harmonic transition-state theory on r²SCAN+rVV10//rev-vdW-DF2 predicts that CH3C(C)CH(a) → CH3CCH(a) + C(a), RuAl(110), Al/Ru termination (remark: the same calculation in rev-vdW-DF2 missed its lab check on barriers; the slab's lower magnetic state isn't used) has a log10 k_fwd (s⁻¹) at 200 °C of 4.4, a log10 k_fwd (s⁻¹) at 300 °C of 5.9, a log10 k_fwd (s⁻¹) at 400 °C of 7.0 and a lg(k_rev/s⁻¹) at 300 °C, site-normalised, unit coverages of -1.2.
r²SCAN with semicore states gives an O atom (bonded to 2 In and 1 Ga at 1.85 to 2.25 Å) in amorphous In-Ga-Zn-O (In:Ga:Zn = 2:1:2) (defect-free, melt-quenched sample 7) (remark: such values missed their lab check; a learned potential made the glass) a nuclear quadrupole coupling constant C_Q of ¹⁷O of 4.60 MHz.
DFT-HSE06 gives the Sn-C pair (Sn_Hf–C_O) in monoclinic hafnium oxide [P2_1/c] (3-coordinate O site, mean O–Hf bond length 2.08 Å, spin-only moments 1 μB (charge +1) and 2 μB (charge 0)) (remark: one charge is never the lowest (negative U); the spin is unsure; such values missed their lab check) an energy released on relaxing charge state +1 from the equilibrium geometry of charge state 0 to its own of 2.51 eV.
DFT-HSE06 predicts that the O-Zr pair (O_i–Zr_Si) in low quartz (silica) (charge +1, spin 1/2, about C1 symmetry, nucleus: O with 1 Si at 1.61 Å and 1 Zr at 1.92 Å, 2.63 Å from the atom with the most spin) has a ¹⁷O principal hyperfine coupling constant (smallest in magnitude) of 0.65 MHz, an oxygen-17 hyperfine interaction tensor eigenvalue with the middle absolute value of 0.75 MHz, a largest-magnitude principal value of the ¹⁷O hyperfine tensor of -10.7 MHz and a core contribution to the ¹⁷O Fermi contact term of 2.88 MHz.
r²SCAN+rVV10 gives the band of the skeletal bend at CH bonded to two C (the 2nd highest in wavenumber of 3 such; one mode per cell) at the reacting site after the step N-H* + SiPh(OMe)3 → N-SiPh(OMe)2* + MeOH on β-Si3N4(0001) with 6.0 NH2 and 6.0 NH per nm² (1.5 nm² cell) (remark: such values missed their lab check in r2SCAN+rVV10; the product may have lower forms) a band position (harmonic approximation) of 631 cm⁻¹ and an ω_harm (D in place of H) of 604 cm⁻¹.
LC-ωPBE-D3(BJ)/SMD//B3LYP-D4 gives Sn–O bond cleavage in the tin silicate cluster model Sn(OH)3–OSi(OH)3 by HF with H3O⁺ in aqueous solution (with 3 extra waters treated explicitly, 1 mol L⁻¹ preassembled etchant, metal first coordinates the incoming group) (remark: this method missed its lab check; the change with temperature is unreliable; the metal has fewer neighbors than in many solids, so may react far more easily than its film; the metal may hold too few waters; ωB97M-V's barriers on metals are below measured ones; forms with a further bridge, which can be much lower, were left out) a common logarithm of the transition-state theory (TST) rate per bond per second with 1 molar pre-associated etchant at 80 °C of 2.4.
a mean-field microkinetic model on rev-vdW-DF2 (worse than guessing on published processes) predicts that the Rh(EtCp)(chd)/HCOOH thermal ALD process for Rh on Rh(100) (doses: 10 Pa for 2 s then 100 Pa for 10 s, with 5 s purges, chd: 1,3-cyclohexadiene) (remark: this model missed its lab check; the model has no sink for the precursor's carbon, so any that stays limits growth; rests on which adsorbates are assumed to crowd each other; the precursor may go on decomposing, so the real window may end far lower; the film may be impure) has a T_min of the ALD window (scan range 50–400 °C) of 400 °C.
optB86b-vdW on r²SCAN geometries gives W substituting for Nb (W_Nb) in niobium trialuminide [I4/mmm] (Δμi ≤ 0 and vacancy E_f ≥ 0 as the only bounds on the rich limits, no limits from other compounds) (remark: not checked against measurements) a heat of solution of bulk tungsten at the Nb-rich limit of 1.04 eV and a heat of solution of bulk tungsten at the Al-rich limit of -0.64 eV.
a collision-limit estimate on CCSD(T)//PBE0-D3(BJ) predicts that the gas-phase reaction B(SiH3)3 → B(SiH3)2 + SiH3 (remark: not checked against measurements) has an upper bound on log10(k∞/s⁻¹) at 200 °C of -18.4, an upper bound on log10(k∞/s⁻¹) at 300 °C of -12.0 and an upper bound on log10(k∞/s⁻¹) at 400 °C of -7.4.
harmonic transition-state theory on r²SCAN+rVV10//rev-vdW-DF2 gives the surface reaction CCO_ads → C2_ads + O_ads on Mo(321) with 18.9 × 10¹⁴ cm⁻² of preadsorbed O (surface cell area 1.11 nm²) (remark: the same calculation in rev-vdW-DF2 missed its lab check on clean surfaces' barriers; the surface itself rearranges; the layer rearranges into a lower form than its reference; an adsorbed state may be short-lived; the layer has a lower arrangement that the search missed; the barrier may be too high, as the path starts above the reactants' lowest state; counts from the reactant's rearranged layer; the top may be too high, as its layer is in a higher form than the reactant's; may include a further rebuilding of the surface) a log10 k_fwd (s⁻¹) at 200 °C of -23.9, a log10 k_fwd (s⁻¹) at 300 °C of -17.7 and a log10 k_fwd (s⁻¹) at 400 °C of -13.4.
PBEsol on HSE06 geometries gives the vacancy-Ga pair (V_O–Ga_Ti) in rutile (titanium dioxide) (charge +2, spin 1/2, about C1 symmetry, nucleus: Ga with 5 O at 1.84 to 2.02 Å, part of the defect, 2.02 Å from the atom with the most spin) an e²qQ/h for ⁶⁹Ga of 23.4 MHz and a net spin within the atom's Voronoi cell of -0.007 electrons.
DFT-r2SCAN gives an O atom (bonded to 1 In and 3 Zn; 3.27 Å from the defect) at interstitial H (charge +1; as a hydroxyl; nearest metals Zn at 2.4 Å, Zn at 2.4 Å, Zn at 2.4 Å, Zn at 2.6 Å and In at 2.7 Å) in amorphous In-Ga-Zn-O (In:Ga:Zn = 1:1:4) (remark: such values missed their lab check; a learned potential made the glass; includes a lasting rearrangement of the glass) a nuclear quadrupole coupling constant C_Q of ¹⁷O of 3.28 MHz and an EFG asymmetry parameter η of 0.59.
r²SCAN ΔSCF on r²SCAN+rVV10 geometries predicts that a C atom (bonded to H, N and C, and to Pd of the surface; one of 2 alike) of intact adsorbed pyridine on clean Pd(111) (θ = 0.95 nm⁻²) (remark: not checked against measurements) has a core-level C 1s binding-energy shift (relative to C bonded to H, N and C in gaseous pyridine, after adding the adsorbate-free surface's work function) of -1.22 eV, an initial-state part of the C 1s shift (relative to C bonded to H, N and C in gaseous pyridine, after adding the adsorbate-free surface's work function) of 1.78 eV and a final-state (screening) part of the C 1s shift (relative to C bonded to H, N and C in gaseous pyridine, after adding the adsorbate-free surface's work function) of -3.00 eV.
rev-vdW-DF2//r²SCAN+rVV10 predicts that the ligand transfer F* + BCl3 → Cl* + BFCl2, which hands Cl to a top Al atom (originally bonded to 2 O and 2 F) on surface-fluorinated α-Al2O3(0001), 10.2 F nm⁻² (1.37 nm² surface cell) (remark: not checked against measurements; the starting site has a lower form) has an adsorption energy before reaction (negative if bound) of -0.32 eV, an energy of reaction between the separated reactants and the separated products of -0.35 eV, an energy of the adsorbed products relative to the separated reactants, before desorption of -0.54 eV and an E_des(product) of 0.19 eV.
RPBE gives a lone Ir adatom on stepped Os(0001) at the B step (triangular microfacet) an energy at the lower step edge relative to the terrace of -0.576 eV.
r²SCAN+rVV10 predicts that Hf0.5Zr0.5O2:(Mg,Nb) in the polar Pca2₁ phase, on 6.25% and 12.5% of cation sites respectively (no applied stress, one SQS realization with cell contents Hf13Zr13Nb4Mg2O64) (remark: not checked against measurements) has a one third of the trace of the optical dielectric tensor of 5.02.
r²SCAN+rVV10 predicts that the clean TaC(100) surface with an adsorbed Ta_2 cluster (lowest total energy among the structures sampled, no cluster-surface reaction) (remark: this method missed its lab check; the intact adatom is only metastable) has an Eb/n relative to isolated adatoms (positive = attractive) of 0.93 eV and an E_(N−1) + E1 − EN (adsorbed clusters and isolated adatom) of 1.87 eV.
PBEsol on r²SCAN geometries predicts that a single interstitial Ni atom in a-ZrSiO4 (net charge 0, mean of the cells) (remark: not checked against measurements; a learned potential made the glass) has a barrier for 10 Å migration out of its deepest site of 1.79 eV.
DFT-PBEsol predicts that polar orthorhombic (Pca21) HfO2 with Sc on 3.12% of the cation sites and H on 1.56% of the anion sites (stress-free, one quasi-random Hf31ScO63H cell, uniform polarization reversal with oxygen crossing the cation planes, through Pbcm) (remark: not checked against measurements) has a ferroelectric switching barrier of 165.0 meV per formula unit, an energy of the polarization-reversed state with respect to the starting state, for a fixed dopant arrangement of -0.1 meV per formula unit and a Ps = ΔP/2 along the c axis of 67.1 μC/cm2.
PBEsol on HSE06 geometries gives a substitutional Au dopant (Au_C) in cubic diamond (carbon) (charge -2, spin 1/2, about Cs symmetry, nucleus: C with 3 C at 1.48 to 1.49 Å and 1 Au at 1.92 Å, with the most spin) an A_iso(¹³C) of 32.6 MHz, a dipolar part of the ¹³C hyperfine interaction, (A∥ − A_iso)/2 of 35.0 MHz and a net spin within the atom's Voronoi cell of 0.278 electrons.
r²SCAN+rVV10 gives the ligand transfer F* + SiCl(CH3)3 → Cl* + SiF(CH3)3, which hands Cl to a top Al atom (originally bonded to 5 F) on α-AlF3(01-12) at its fivefold site (1.92 nm² cell) (remark: not checked against measurements; the ligand ends on another atom) an energy of reaction between the separated reactants and the separated products of -0.05 eV and an E_des(product) of 1.16 eV.
r²SCAN+rVV10 predicts that the reaction Si-O + H2 → Si-H + H-O of one molecule with one Si-O bond in BSG dielectric containing four boron atoms per 15 silicon atoms (represented by Si30B8O72) (at one 1.63 Å bond picked for a low transition state and for a low product, with the attacked Si bonded to 4 O, and the leaving O to 1 B and 1 Si at an angle of 137° to the bond, with the molecule beside it, before it reacts) (remark: the glass is a bond-switching model) has a q_Bader(attacked Si) of 3.27 e, an AIM charge on the departing oxygen atom of -1.62 e, a QTAIM charge of the molecule's attacking H atom of 0.00 e and a Bader charge on the transferred H atom of 0.01 e.
DFT-r2SCAN gives an interstitial Fe atom in amorphous hydrogenated silicon nitride, a-SiN:H, containing 20 at.% H (q = +2, midgap Fermi level, mean over the most stable site in each supercell) (remark: not checked against measurements; the glass is a bond-switching model; the guest binds to a flaw of the glass in some cells) a solution energy with respect to elemental bulk Fe of 3.08 eV and a solution energy with a gas-phase Fe atom as reference of -1.55 eV.
DFT-r2SCAN predicts that a Zn atom (bonded to 5 O; 3.17 Å from the defect) at an O vacancy with one H 2.4 Å away (charge -1; as H on metal; the missing O was bonded to 4 Zn; the metals nearest to the vacant site are Zn at 1.6 Å, Zn at 1.6 Å, Zn at 1.8 Å, Zn at 2.3 Å and Zn at 3.2 Å) in amorphous Ga-Zn oxide (Ga:Zn = 1:5) (remark: not checked against measurements; a learned potential made the glass; the structure isn't a minimum in HSE06; it may ionize in a larger cell; metals trap two of the electrons, and in HSE06 such forms are almost never as stable as charge +1; without the cell's charged background, about 0.2 eV higher per unit of positive charge; with the core hole its sign may differ) has an initial-state chemical shift of the Zn 1s binding energy from its mean in the defect-free film of -0.39 eV and an initial-state Zn 1s core-level binding energy shift relative to the same atom in the defect-free structure of -0.19 eV.
HSE06 on r²SCAN geometries predicts that a Ga atom (with a share of the trapped electrons; neighbours O at 1.88, 1.88 and 1.93 Å; nearest metal Zn at 2.52 Å; 1.69 Å from the defect) at an O vacancy holding one H (charge -1; as H on metal; the missing O was bonded to 1 Ga and 3 Zn; nearest metals Zn at 1.5 Å, Ga at 1.7 Å, Zn at 2.0 Å, Zn at 2.3 Å and Ga at 3.4 Å) in amorphous In-Ga-Zn-O (In:Ga:Zn = 1:3:6) (remark: such values missed their lab check; a learned potential made the glass; metals trap two of the electrons, and in HSE06 such forms are almost never as stable as charge +1) has a ⁷¹Ga quadrupole coupling constant (C_Q) of 15.7 MHz and an EFG asymmetry parameter η of 0.48.
r²SCAN + one-dimensional multiphonon theory with HSE06 coupling gives the vacancy-P pair (V_N–P_N) in wurtzite gallium nitride (total spin moment of 1 μB in the +2 charge state and 0 μB in the +1 charge state) (remark: one charge is never the lowest (negative U); one charge would lose its carrier to a band; from an extrapolated curve; other routes probably dominate; such values missed their lab check badly, and real capture can be far faster) a σn (direct multiphonon, 300 K, q = +2) of 4.3e-22 cm².
LAK on r²SCAN geometries predicts that an O atom (bonded to 2 Ga and 1 Zn; 1.97 Å from the defect) at an O vacancy holding two H (charge +2; as one H on metal and a hydroxyl; the missing O was bonded to 2 Ga and 1 Zn; nearest metals Ga at 1.9 Å, Ga at 2.2 Å, Zn at 2.6 Å, Ga at 3.0 Å and Ga at 3.6 Å) in amorphous In-Ga-Zn-O (In:Ga:Zn = 1:4:1) (remark: such values missed their lab check; a learned potential made the glass) has a nuclear quadrupole coupling constant C_Q of ¹⁷O of 4.31 MHz.
DD-RSH-CAM gives Er on Ti's site in tetragonal BaTiO3 [P4mm] (remark: the perfect host is probably unstable at 0 K; this charge state isn't settled) a minimum Er–O interatomic distance in charge state +1 of 2.14 Å, an Er off-site displacement, q = +1 of 0.07 Å, a minimum Er–O interatomic distance in charge state 0 of 2.18 Å, an Er off-site displacement, q = 0 of 0.09 Å, a minimum Er–O interatomic distance in charge state -1 of 2.18 Å and an Er off-site displacement, q = -1 of 0.09 Å.
rev-vdW-DF2 predicts that the reaction CH3CNCH3* → CH3N* + CH3C* on Al-terminated NiAl(100) has a dTS(C-N), breaking bond of 2.72 Å, a magnitude of the imaginary frequency at the transition state in the rigid-slab approximation of 140 cm⁻¹, a Bader charge on the adsorbate in the transition state (net) of -2.63 e and a ZPE(TS) − ZPE(reactant state) of -0.10 eV.
r²SCAN+rVV10 predicts that the reaction Se-Se + H2 → Se-H + H-Se of one molecule with one Se-Se bond in amorphous As2Se3 (at one 2.36 Å bond picked as typical, with the attacked Se bonded to 1 Se and 1 As, and the leaving Se to 1 Se and 1 As at an angle of 97° to the bond, in the product) (remark: a learned potential made the glass) has a q_Bader(attacked Se) of -0.14 e, an AIM charge on the departing selenium atom of -0.07 e, a QTAIM charge of the molecule's attacking H atom of -0.04 e and a Bader charge on the transferred H atom of -0.07 e.
DFT-HSE06 gives a W interstitial defect (W_i) in Al7BN8 [Cm] (alloy with ordered site occupancies) (remark: a lower state may be missing; spin-orbit coupling matters here, and is left out; less sure for a partly filled d or f shell; a charge may not be stable; the host's gap may be too narrow; this method missed its lab check) an E(-/0) - E_VBM of 4.38 eV and an E_CBM - E(-/0) of 0.67 eV.
DD-r²SCAN gives N substituting for O (N_O) in hexagonal germanium dioxide (total spin moment of 1 μB in the 0 charge state and 0 μB in the -1 charge state) a ΔQ (0/-1) of 2.62 amu^½ Å and a largest shift in atomic position between the relaxed 0 and -1 charge states of 0.17 Å.